First-principles data

r2SCAN-D4//ωB97X-D3(BJ) run on gaseous VCpF⁻, quintet, anion of: (cyclopentadienyl)fluorovanadium (remark: the singlet is spin-contaminated, so the true gap may differ much; a ground state's spin is unsure; the ion is at best metastable) finished: singlet–quintet electronic energy gap, E(singlet) − E(quintet) = 0.48 eV